Computed values

Compound & Case & Method & Remark & Change in the ferromagnetic slab's spin moment on coating [μB per molecule] \\
\hline
Ni(111) (clean surface) & ordered monolayer of the phosphonic acid C11H23O3P (R-PO(OH)2 → RPO3H* + ½ H2, R = undec-10-enyl), 1-molecule cell, 3.85 molecules/nm² & rev-vdW-DF2 & not checked against measurements; uncertain by about 0.2 μB & 0.2 \\